DFT results

Compound & System & Method & Remark & Result \\
\hline
a-HfO$_2$ with an OH site density of 6.7 sites/nm² & reaction [C4H9O3P]H* + Hf(MeCp)2Me(OMe) → [C4H9O3P]Hf(MeCp)2(OMe)* + CH4 (Hf(MeCp)2Me(OMe) = methoxo(methyl)bis(methylcyclopentadienyl)hafnium) at a full inhibitor layer of butylphosphonic acid (bound by BuPO3H2 + OH* → PC4H10O3* + H2O; 3.3 per nm²), less one molecule per cell,, 1.19 nm² cell & r²SCAN+rVV10 & an unconfirmed saddle; one patch of a glass that a learned potential made & Bader charge of the reacting O atom at the transition state -1.49 e; Bader charge of the reacting H atom at the transition state 0.48 e; Bader charge of the reacting Hf atom at the transition state 2.29 e; Bader charge of the reacting C atom at the transition state -0.50 e \\
amorphous SiO2 with 4.1 OH per nm² & reaction O-H* + HfCp(NMe2)3 → O-Hf(C5H5)(NMe2)2* + HNMe2 (HfCp(NMe2)3 = (cyclopentadienyl)tris(dimethylamido)hafnium) at a full inhibitor layer of trimethoxy(phenyl)silane (bound by SiPh(OMe)3 + H* → SiC8H11O2* + CH4O; 2.1 per nm²), 1.45 nm² cell & r²SCAN+rVV10 & an unconfirmed saddle; one patch of a glass that a learned potential made; the slab has a lower form & Bader charge of the reacting O atom at the transition state -1.59 e; Bader charge of the reacting H atom at the transition state 0.48 e; Bader charge of the reacting Hf atom at the transition state 2.42 e; Bader charge of the reacting N atom at the transition state -1.20 e \\
a-Al$_2$O$_3$ with an OH site density of 7.2 sites/nm² & reaction Ru(tmm)(CO)3 → Ru(tmm)(CO)2* + CO (Ru(tmm)(CO)3 = tricarbonyl(trimethylenemethane)ruthenium) at a full inhibitor layer of acetylacetone (enol) (bound by Hacac + OH* → C5H7O2* + H2O; 3.6 per nm²), less one molecule per cell,, 1.11 nm² cell & r²SCAN+rVV10 & an unconfirmed saddle; one patch of a glass that a learned potential made; the slab has a lower form & Bader charge of the reacting O atom at the transition state -1.35 e; Bader charge of the reacting Ru atom at the transition state 0.88 e; Bader charge of the reacting C atom at the transition state 1.18 e \\